| Compound | Symmetry | System | Method | Remark | Result |
|---|---|---|---|---|---|
| HfSiO4 | I41/amd | Er on Si's site, in the growth that favours it most, with chemical potentials relative to the elements of -8.2 eV for Er and -7.1 eV for Si | r2SCAN with HSE06 band edges + a polaron self-interaction correction | not converged with the cell's size; the guest's 4f shell is frozen; not checked against measurements | formation energy in the 0 charge state with the Fermi level at the valence band maximum 5.42 eV |
| tetragonal perovskite barium titanate | - | interstitial Ar atom, optimal growth conditions for doping, Ar at 0 eV on a chemical-potential scale where the pure element is 0 | r2SCAN with HSE06 band edges | the perfect host is probably unstable at 0 K; a lower state may be missing; the guest may have taken a host atom's site; not checked against measurements | formation energy in the +2 charge state with the Fermi level at the valence band maximum 3.35 eV; formation energy in the 0 charge state with the Fermi level at the valence band maximum 7.83 eV; E_form (E_F at midgap) 6.66 eV |
| stibnite (antimony trisulfide) | - | interstitial Ta atom, optimal growth conditions for doping, Ta at -2.56 eV on a chemical-potential scale where the pure element is 0 | r2SCAN+rVV10 with HSE06 band edges | a lower state may be missing; not checked against measurements | formation energy in the -2 charge state with the Fermi level at the valence band maximum 6.12 eV; formation energy in the -3 charge state with the Fermi level at the valence band maximum 7.25 eV; formation energy in the -4 charge state with the Fermi level at the valence band maximum 9.27 eV |
| orthorhombic GeAsSe | Pnna | interstitial O atom, atoms exchanged with reservoirs of the pure elements | HSE06 | a lower state may be missing; the guest may have taken a host atom's site; not checked against measurements | formation energy in the +2 charge state with the Fermi level at the valence band maximum -1.62 eV |
| zinc-blende ZnS | F-43m | P on S's site, with the pure elements as reservoirs | HSE06 | not converged with the cell's size; not checked against measurements | formation energy in the +1 charge state with the Fermi level at the valence band maximum 2.37 eV |
| quartz-type germanium dioxide | - | Pb at the Ge position, under the most favourable growth conditions for the dopant, Δμ_Pb = -1.85 eV and Δμ_Ge = -3.08 eV relative to the elemental phases | r2SCAN with HSE06 band edges | not converged with the cell's size; not checked against measurements | formation energy in the +2 charge state with the Fermi level at the valence band maximum 1.42 eV; formation energy in the 0 charge state with the Fermi level at the valence band maximum 2.38 eV; formation energy in the -1 charge state with the Fermi level at the valence band maximum 6.76 eV; formation energy in the -2 charge state with the Fermi level at the valence band maximum 10.70 eV; E_form (E_F at midgap) 2.38 eV |
| cubic ordered AlSb0.75As0.25 | P-43m | Er at the Al position, ordered phase of the alloy, optimal growth conditions for incorporation, chemical potentials of -2.35 eV (Er) and 0 eV (Al) relative to their elemental references | r2SCAN+rVV10 with HSE06 band edges | not converged with the cell's size; the guest's 4f shell is frozen; not checked against measurements | formation energy in the +1 charge state with the Fermi level at the valence band maximum 2.27 eV |
| rhombohedral bismuth telluride | - | interstitial Mg atom, optimal growth conditions for doping, Mg at -1.61 eV on a chemical-potential scale where the pure element is 0 | r2SCAN+rVV10 with HSE06 band edges + a hydrogenic model with r2SCAN's band mass | a lower state may be missing; not checked against measurements | formation energy in the +1 charge state with the Fermi level at the valence band maximum 0.49 eV; formation energy in the 0 charge state with the Fermi level at the valence band maximum 1.33 eV |